Crystal  Space group  Functional  Remark  Relative total energy (P4/mbm phase taken as zero) [meV atom⁻¹]
RbAlF4  Pmmn  PW91  doubtful: it includes the strain energy of another functional's geometry  0.57
Sr2ZrSnO6  Fm-3m  SevenNet-l3i5 (machine-learned potential)  -  22.02
GaO6SbSr2  I4/m  MACE-MPA-0 (machine-learned potential)  -  -21.15